Computed values

Task: estimate the r²SCAN result for ScTi2B6 (R-3m).
Answer: magnetic moment 0.00 μB per atom

Q: What does r2SCAN+rVV10 give for the tin arsenide Sn3As4 (#215)?
A: The magnetic moment is 0.00 μB per atom.

Q: What does r²SCAN give for the gadolinium cadmium oxide Gd2CdO4 (#227)?
A: The magnetic moment is 0.00 μB per atom.

Q: What does HSE give for Zn3WN4 (Pmn21)?
A: The magnetic moment is 0.00 μB per atom.